First-principles data

We ran ωB97X-D3(BJ) on the gas-phase reaction CH3CH2OH + Si(NH2)4 → NH3 + Si(NH2)3(OCH2CH3) (second reactant: a molecular model of an amino group; surface modeled: silicon nitride) and found that its ΔrS(298 K, 1 bar) is 5.8 J/(mol K) and its ZPE contribution to the enthalpy of reaction is -4.0 kJ/mol.
We ran HSE06 on r2SCAN geometries on an O atom (bonded to 5 In at 2.18 to 2.44 Å) in amorphous indium gallium zinc oxide with an atomic ratio of In:Ga:Zn = 2:2:1 (defect-free quenched configuration #2) (remark: such values missed their lab check; a learned potential made the glass) and found that its C_Q(¹⁷O) is 2.38 MHz.
We ran scalar-relativistic Hartree-Fock on an isolated S⁰–Os⁰ atom pair (lowest state found, impact parameter b = 0, vs. Ecm) (remark: not checked against measurements) and found that its classical turning point at 300 eV is 0.824 Å, its classical turning point at 1000 eV is 0.587 Å and its classical turning point at 3000 eV is 0.4141 Å.
When an In atom (bonded to 5 O; 3.19 Å from the defect) at interstitial H (charge -1; as a hydroxyl; nearest metals Zn at 2.5 Å, In at 2.5 Å, In at 2.7 Å, Zn at 2.7 Å and Zn at 2.8 Å) in amorphous InGaZnO₄ cooled from the melt at 270 K/ps is calculated with LAK on r2SCAN geometries (remark: such values missed their lab check, which had only other elements; a learned potential made the glass; the structure isn't a minimum in HSE06; it may ionize in a larger cell; metals trap two of the electrons, and in HSE06 such forms are almost never as stable as charge +1; includes a lasting rearrangement of the glass), the C_Q(¹¹⁵In) is 291 MHz.
When the reaction Ru(tmm)(CO)3 → C7H5O3Ru* + H* (by C-H scission; Ru(tmm)(CO)3 = tricarbonyl(trimethylenemethane)ruthenium) at a full inhibitor layer of ethanol (bound by EtOH → C2H5O* + ½ H2; 6.7 per nm²) on clean (110) surface of tungsten (supercell area of 1.48 nm²) is calculated with r2SCAN+rVV10 (remark: not checked against measurements; the inhibitors move aside, over an unknown barrier; the top may be a constrained point on the way into the layer), the transition-state level, with the zero of energy at the separated reactants is 3.36 eV and the shift of the transition-state energy by the inhibitor, inhibited less uninhibited surface, each at its best site is 9.14 eV.
We ran HSE06 + Boltzmann transport with a constant mean free path on Y₅Ge₃ (space group P6₃/mcm) (r2SCAN-relaxed structure) (remark: the same calculation in r2SCAN missed its lab check) and found that its apparent charge-carrier density from the modulus of the mean Hall constant at 295 K is 0.417 ×10²² cm⁻³ and its carrier Hall mobility normalised to a mean free path of 1 nm at 295 K is 3.45 cm²/Vs.
When the reaction P-O + HF → P-F + H-O of one molecule with one P-O bond in borophosphosilicate glass with three B and two P to 14 Si (modelled as Si28B6P4O75) (lowest found in a search over such bonds) is calculated with PBE0-D3(BJ) on r2SCAN+rVV10 geometries (remark: the same calculation in r2SCAN+rVV10 missed its lab check on reaction energies; the glass is a bond-switching model), the overall reaction energy from the free gas molecule and guest-free glass to the product (negative if downhill) is -0.59 eV.
When MoCl5 adsorbed on a full inhibitor layer of butanal (bound by butanal → C4H7O* + H*; 3.8 per nm²) on clean C54-TiSi₂(001) (at a gas pressure of 10 Pa, in a 1.57 nm² simulation cell) is calculated with transition-state theory on r2SCAN+rVV10 (remark: not checked against measurements; the inhibitors move aside, over an unknown barrier; the slab has a lower form; with estimated vibrations), the log10 of the fractional coverage of physisorbed or chemisorbed intact molecules in equilibrium with the gas at 400 °C, not counting reactions is 0.0.
We ran harmonic transition-state theory on optB88-vdW//rev-vdW-DF2 on the surface reaction CO₂_ads → CO_ads + O_ads on NiAl(110), Al/Ni termination (remark: the same calculation in rev-vdW-DF2 missed its lab check on barriers) and found that its log10 of the rate constant of the forward reaction in s⁻¹ at 200 °C is 6.9, its log10 of the rate constant of the forward reaction in s⁻¹ at 300 °C is 8.1, its log10 of the rate constant of the forward reaction in s⁻¹ at 400 °C is 8.9, its log₁₀(k_−1/s⁻¹), reverse step, per site with θ = 1 for each reacting adsorbate, T = 300 °C is 1.1 and its base-10 logarithm of the reactive sticking coefficient at 300 °C is -1.9.
We ran r²SCAN on fluorite CoSi2(110) with a flat, clean surface (120 Å² surface cell) (remark: not checked against measurements; the bare face reconstructs in this cell) and found that its k∥-conserving fraction of electron reflection is 0.95 and its probability of electron reflection into another band is 0.31.
When an isolated Sr⁰–Rh⁰ atom pair (most stable electronic state found within the spin-unrestricted approach) is calculated with scalar-relativistic r2SCAN, the N↑ − N↓ at 1.4 Å separation is 1, the N↑ − N↓ at 1.5 Å separation is 1, the N↑ − N↓ at 1.6 Å separation is 1, the N↑ − N↓ at 1.8 Å separation is 1, the N↑ − N↓ at 2 Å separation is 1 and the N↑ − N↓ at 2.2 Å separation is 1.
When a 6-atom Rh cluster on bare rutile TiO2(110) (unreacted with the surface) is calculated with r2SCAN+rVV10 (remark: this method missed its lab check; depends on the slab's thickness), the energy of the heaped or upright form less the flat-lying form is -1.01 eV.